Calculated properties

Q: What does r2SCAN+rVV10 shifted to the HSE06 gap give for Na₂HgTe₂ (sodium mercury telluride) in Ibam, No. 72?
A: The a-axis refractive index at 589 nm is 3.33, the refractive index at 589 nm for light polarized along b is 3.52 and the refractive index n in the crystallographic c direction at λ = 589 nm is 3.73.

Q: What does r2SCAN+U+rVV10 shifted to the HSE06 gap give for CsTlCoCl4 in P21/m?
A: The refractive index at 589 nm for light polarized along b is 1.82, the n(589 nm) at 11° from c is 1.84 and the refractive index at 589 nm for light polarized at 27° to a is 1.86.

Q: What does r2SCAN shifted to the HSE06 gap give for BaLa2ZnS5 in I4/mcm?
A: The refractive index at 589 nm (E ⊥ c) is 2.64 and the refractive index n in the crystallographic c direction at λ = 589 nm is 2.60.

Q: What does r2SCAN shifted to the HSE06 gap give for SmP₃O₉ in C222₁, No. 20?
A: The a-axis refractive index at 589 nm is 1.64, the refractive index at 589 nm for light polarized along b is 1.64 and the refractive index n in the crystallographic c direction at λ = 589 nm is 1.61.

Q: What does r2SCAN+U shifted to the HSE06 gap give for Ba₂CrWO₆ (barium chromium tungsten oxide) in I4/mmm, No. 139?
A: The refractive index at 589 nm (E ⊥ c) is 2.41 and the refractive index n in the crystallographic c direction at λ = 589 nm is 2.30.

Q: What does r2SCAN+U shifted to the HSE06 gap give for FeV(PO₄)₂F₂ in P1̄, No. 2?
A: The principal refractive index at 589 nm (44° from b) is 1.97, the principal refractive index at 589 nm (49° from b) is 2.42 and the refractive index at 589 nm for light polarized at 28° to a is 2.73.

Q: What does r2SCAN+rVV10 shifted to the HSE06 gap give for Li₄RaBi₂ intermetallic in R3̄m, No. 166?
A: The refractive index at 589 nm (E ⊥ c) is 3.95 and the refractive index n in the crystallographic c direction at λ = 589 nm is 4.22.

Q: What does r2SCAN+U+rVV10 shifted to the HSE06 gap give for FrMnBr₃ (francium manganese bromide) in P6₃/mmc, No. 194?
A: The refractive index at 589 nm (E ⊥ c) is 1.89 and the refractive index n in the crystallographic c direction at λ = 589 nm is 1.91.

Task: estimate the r2SCAN shifted to the HSE06 gap result for SnP₂N₄ in Cmm2, No. 35.
Answer: a-axis refractive index at 589 nm 2.28, refractive index at 589 nm for light polarized along b 2.32 and refractive index n in the crystallographic c direction at λ = 589 nm 2.27

Task: estimate the r2SCAN shifted to the HSE06 gap result for Ag₂NiVS₄ (silver nickel vanadium sulfide) in P4̄2m, No. 111.
Answer: refractive index at 589 nm (E ⊥ c) 3.53 and refractive index n in the crystallographic c direction at λ = 589 nm 2.50

Q: What does r2SCAN shifted to the HSE06 gap give for Li3Rh2US6 in C2/m?
A: The refractive index at 589 nm for light polarized along b is 1.97, the a-axis refractive index at 589 nm is 2.03 and the index of refraction at 589 nm for light polarized perpendicular to the ab-plane is 2.94.

Task: estimate the r2SCAN+rVV10 shifted to the HSE06 gap result for Sn2OF2 in C2/m.
Answer: refractive index n for 589 nm light polarised almost normal to the a–b plane 2.23, refractive index at 589 nm for light polarized along b 2.28 and refractive index at 589 nm for light polarized at 9° to a 2.28

Task: estimate the r2SCAN+rVV10 shifted to the HSE06 gap result for ordered Mg₀.₅Zn₀.₅Se in I4̄2d, No. 122.
Answer: refractive index at 589 nm (E ⊥ c) 2.38 and refractive index n in the crystallographic c direction at λ = 589 nm 2.39

Q: What does r2SCAN shifted to the HSE06 gap give for Ge₂ON₂ in Cc, No. 9?
A: The refractive index at 589 nm for light polarized along b is 1.93, the refractive index (589 nm, nearly ⊥ bc plane) is 1.95 and the n(589 nm) at 9° from c is 2.02.
When Ge2ON2 (phase not stated) is measured, the refractive index is 1.8 (film, GeO2 layer nitrided by long ammonia anneal).

Q: What does r2SCAN+rVV10 shifted to the HSE06 gap give for C26H36CoN2O14 in P-1?
A: The refractive index at 589 nm for light polarized at 10° to a is 1.47, the n(589 nm) at 43° from c is 1.72 and the n(589 nm) at 47° from c is 1.78.

Q: What does r2SCAN+rVV10 shifted to the HSE06 gap give for Al₂Si₂O₅(OH)₄ in P1, No. 1?
A: The principal refractive index at 589 nm (28° from b) is 1.54, the refractive index at 589 nm for light polarized at 58° to a is 1.55 and the refractive index n for 589 nm light polarised almost normal to the a–b plane is 1.58.